MoF₆* → MoF₅* + F* on Mo(110) already carrying 14.3 × 10¹⁴ Al adatoms/cm², 1.12 nm² cell | RPBE//rev-vdW-DF2 (remark: the saddle is mainly another motion than the bond's breaking; the clean surface's value is doubtful; it binds differently on the clean surface) | energy of the transition state less that on the clean surface, both relative to the gas -1.11 eV
reaction Rh(EtCp)(chd)* + O* → Rh(cyclo[CH2CHCHCHCHCH])(EtCp)* + OH* on Rh(111) precovered with 7.6 O per nm², 1.57 nm² cell, chd: 1,3-cyclohexadiene | r2SCAN+rVV10//rev-vdW-DF2 (remark: the same calculation in rev-vdW-DF2 missed its lab check on clean surfaces' barriers; the layer has a lower arrangement that the search missed; the search may have missed a lower arrangement of the layer; the slab's lower magnetic state isn't used; it binds differently on the clean surface; the clean surface's cell may differ in width) | energy of the transition state less that on the clean surface, both relative to the gas 0.73 eV
reaction Ir(C2H4)2(Cp)* → Ir(C2H4)(Cp)* + C2H4* on Ir(111) precovered with 5.6 CO per nm², 1.61 nm² cell | RPBE//rev-vdW-DF2 (remark: DFT didn't follow the whole path; the clean surface's value is doubtful; it binds differently on the clean surface) | energy of the transition state less that on the clean surface, both relative to the gas 1.74 eV
reaction Ru(hfac)2(CO)2* → Ru(CF3C(O)CC(CF3)O)(hfac)(CO)2* + H* on Ru(0001) precovered with 0.6 hfac per nm², 1.59 nm² cell, hfac: hexafluoroacetylacetonate | r2SCAN+rVV10//rev-vdW-DF2 (remark: the same calculation in rev-vdW-DF2 missed its lab check on clean surfaces' barriers) | energy of the transition state less that on the clean surface, both relative to the gas -0.36 eV